According to DFT-PBE, C3 Hf1 Nb1 W1 [P3m1] (at the lattice parameters of HfWVC₃) has a ρλ along the c-axis of 12.30 10⁻¹⁶ Ω m².

According to r²SCAN+D3(BJ), ordered Ge₀.₂Si₀.₈C [I4̄m2] (ε_[110] = +2.4%, uniaxial) (remark: doubtful) has an effective mass of electrons of 0.30 m0.

According to rVV10, ScGe2SbTe5 [P3m1] has an elastic stiffness constant C13 of 27.13 GPa, an elastic stiffness constant C33 of 66.03 GPa, an elastic stiffness constant C44 of 25.93 GPa and a Poisson's ratio from the Hill-averaged bulk and shear moduli of 0.277.

At the PBE+U level, SrV2TlO6 [P4/mmm] shows a largest local magnetic moment (spin contribution) of 0.900 Bohr magnetons.

According to DFT-r2SCAN, ordered Sn₀.₅Ge₀.₅O₂ [P321] (at the lattice parameters of SnSiO₄) has an effective mass of electrons of 0.44 m0.

At the r²SCAN+SOC level, BaSrHfSnO6 [Pmmm] (-0.8% uniaxial strain along [010]) shows a total energy per atom referenced to zero strain of 0.719 meV per atom and a uniaxial stress σ (positive in tension) of -2.062 GPa.

According to DFT-PBEsol, B2 Hg1 O6 Sr2 [R3̄m] (under biaxial strain of -2% in the (0001) plane) has an effective mass of electrons of 0.39 m0.

According to DFT-HSE06, a 2D sheet of Sb2 Sn1 Te4 (biaxial strain ε∥ = +1.2%) has a calculated band gap Eg of 0.8 eV.

According to PBE+D3(BJ), 1T-platinum(IV) sulfide [P3̄m1] (at the lattice parameters of PtSe₂) has a G_VRH of 29.44 GPa, a Young's modulus (Voigt–Reuss–Hill average) of 63.09 GPa, an elastic stiffness constant C11 of 156.7 GPa, an elastic stiffness constant C12 of 19.23 GPa and an elastic stiffness constant C13 of 3.03 GPa.

At the HSE06@PBE level, Ga3PAs2 [Imm2] (+2.25% shear strain between [010] and [100]) shows a calculated direct band gap of 1.663 eV.

According to DFT-PBEsol, Ge4 N8 Si1 Sn1 [Pm] (ε_[100] = -2.4%, uniaxial) has a V/N of 13 Å^3/atom.

At the DFT-r2SCAN level, Ag1 Ca1 F6 Ni1 [P3̄1c] shows a largest local magnetic moment (spin contribution) of 1.850 Bohr magnetons.